We ran DFT-r2SCAN on TaAu<sub>2</sub> (P4/nmm) and found that its ρ is 18.10 g/cm³, its energy of cohesion is 5.03 eV atom⁻¹ and its total density of states (TDOS) at E<sub>F</sub> is 0.35 per eV per atom.
We ran DFT-r2SCAN on mullite-type Al<sub>5</sub>O<sub>6</sub>(BO<sub>3</sub>) and found that its ρ is 2.94 g/cm³, its E<sub>hull</sub> (compound itself excluded from the hull) is -2 meV atom⁻¹ and its energy of cohesion is 6.51 eV atom⁻¹. In the lab, Al5O6(BO3) (Cmc21) shows a density of 2.92 g/cm³ (ceramic, 99% dense).
We ran r2SCAN+rVV10 on CuAl3P2Se2 (P-4m2) and found that its ρ is 3.62 g/cm³, its E<sub>hull</sub> (compound itself excluded from the hull) is 6 meV atom⁻¹ and its energy of cohesion is 4.21 eV atom⁻¹.
We ran r2SCAN+rVV10 on CsLuS<sub>2</sub> (R-3m) and found that its ρ is 5.66 g/cm³, its E<sub>hull</sub> (compound itself excluded from the hull) is -85 meV atom⁻¹ and its energy of cohesion is 5.00 eV atom⁻¹.
When Pt<sub>3</sub>P<sub>2</sub> (P6/mmm) is calculated with DFT-r2SCAN, the ρ is 10.74 g/cm³, the E<sub>hull</sub> (compound itself excluded from the hull) is 424 meV atom⁻¹, the energy of cohesion is 4.89 eV atom⁻¹ and the total density of states (TDOS) at E<sub>F</sub> is 0.46 per eV per atom.
When Li3CaMnN3 (R-3) is calculated with DFT-r2SCAN, the ρ is 3.04 g/cm³, the E<sub>hull</sub> (compound itself excluded from the hull) is -28 meV atom⁻¹ and the energy of cohesion is 3.86 eV atom⁻¹.
We ran rev-vdW-DF2 on Rb<sub>2</sub>HfI<sub>6</sub> (P-3) and found that its ρ is 4.95 g/cm³.
When RbNaZnO<sub>2</sub> (C2/c) is calculated with DFT-r2SCAN, the ρ is 4.37 g/cm³, the E<sub>hull</sub> (compound itself excluded from the hull) is -24 meV atom⁻¹ and the energy of cohesion is 3.30 eV atom⁻¹.
We ran DFT-r2SCAN on SrNiGe (Pnma) and found that its ρ is 5.38 g/cm³, its E<sub>hull</sub> (compound itself excluded from the hull) is -32 meV atom⁻¹, its energy of cohesion is 3.99 eV atom⁻¹ and its total density of states (TDOS) at E<sub>F</sub> is 0.54 per eV per atom.
We ran r2SCAN+rVV10 on ThRh<sub>3</sub>Si<sub>2</sub> (P6/mmm) and found that its ρ is 10.16 g/cm³, its energy of cohesion is 6.62 eV atom⁻¹ and its total density of states (TDOS) at E<sub>F</sub> is 0.322 per eV per atom.
We ran DFT-r2SCAN on La<sub>2</sub>NiIr (Fm-3m) and found that its ρ is 9.72 g/cm³, its energy of cohesion is 5.36 eV atom⁻¹ and its total density of states (TDOS) at E<sub>F</sub> is 0.55 per eV per atom.
When CuNbMoS4 (Pmm2) is calculated with DFT-r2SCAN, the ρ is 4.67 g/cm³ and the energy of cohesion is 4.89 eV atom⁻¹.
We ran r2SCAN+rVV10 on LiAlTe<sub>2</sub> (I-42d) and found that its ρ is 4.03 g/cm³, its E<sub>hull</sub> (compound itself excluded from the hull) is -56 meV atom⁻¹ and its energy of cohesion is 3.41 eV atom⁻¹.
We ran DFT-r2SCAN on RhPb<sub>2</sub> (I4/mcm) and found that its ρ is 12.92 g/cm³, its E<sub>hull</sub> (compound itself excluded from the hull) is 12 meV atom⁻¹, its energy of cohesion is 3.80 eV atom⁻¹ and its total density of states (TDOS) at E<sub>F</sub> is 0.49 per eV per atom.
We ran r2SCAN+rVV10 on Zn<sub>2</sub>SiSe<sub>4</sub> (I-4) and found that its ρ is 4.93 g/cm³, its E<sub>hull</sub> (compound itself excluded from the hull) is 13 meV atom⁻¹ and its energy of cohesion is 3.39 eV atom⁻¹.
When Ba<sub>3</sub>GeO<sub>5</sub> (I4/mcm) is calculated with DFT-r2SCAN, the ρ is 6.02 g/cm³, the E<sub>hull</sub> (compound itself excluded from the hull) is -9 meV atom⁻¹ and the energy of cohesion is 5.42 eV atom⁻¹. Experimentally, Ba3GeO5 (tetragonal) has a density of 5.79 g/cm³.
When CsPdTe (P2<sub>1</sub>/c) is calculated with r2SCAN+rVV10, the ρ is 5.93 g/cm³, the E<sub>hull</sub> (compound itself excluded from the hull) is 35 meV atom⁻¹ and the energy of cohesion is 3.36 eV atom⁻¹.
When Na2CO3 (C2/m) is calculated with DFT-r2SCAN, the ρ is 2.61 g/cm³, the E<sub>hull</sub> (compound itself excluded from the hull) is -234 meV atom⁻¹ and the energy of cohesion is 4.92 eV atom⁻¹. Measurements on it find a density of 2.533 g/cm³ (given as specific gravity) and a cohesive energy of 2809.5 kJ/mol (enthalpy of atomisation at 298.15 K).
When Cs<sub>2</sub>KPd<sub>2</sub> (R-3) is calculated with DFT-r2SCAN, the ρ is 4.30 g/cm³ and the energy of cohesion is 1.95 eV atom⁻¹.
When GeTa<sub>2</sub>Se<sub>2</sub> (R3m) is calculated with r2SCAN+rVV10, the ρ is 9.99 g/cm³, the E<sub>hull</sub> (compound itself excluded from the hull) is 95 meV atom⁻¹, the energy of cohesion is 5.83 eV atom⁻¹ and the total density of states (TDOS) at E<sub>F</sub> is 0.47 per eV per atom.
When Y<sub>2</sub>O<sub>2</sub>BrCl (R3m) is calculated with DFT-r2SCAN, the ρ is 4.33 g/cm³, the E<sub>hull</sub> (compound itself excluded from the hull) is 8 meV atom⁻¹ and the energy of cohesion is 6.09 eV atom⁻¹.
We ran DFT-r2SCAN on Pr<sub>2</sub>Ni<sub>2</sub>I (P6<sub>3</sub>/mmc) and found that its ρ is 6.87 g/cm³, its E<sub>hull</sub> (compound itself excluded from the hull) is 11 meV atom⁻¹ and its total density of states (TDOS) at E<sub>F</sub> is 0.80 per eV per atom.
When Y<sub>2</sub>CuO<sub>2</sub>Cl<sub>3</sub> (P3m1) is calculated with r2SCAN+rVV10, the ρ is 4.06 g/cm³, the E<sub>hull</sub> (compound itself excluded from the hull) is 39 meV atom⁻¹ and the energy of cohesion is 5.56 eV atom⁻¹.
When Li<sub>2</sub>WO<sub>4</sub> (I-42d) is calculated with DFT-r2SCAN, the ρ is 4.95 g/cm³, the E<sub>hull</sub> (compound itself excluded from the hull) is 18 meV atom⁻¹ and the energy of cohesion is 5.62 eV atom⁻¹.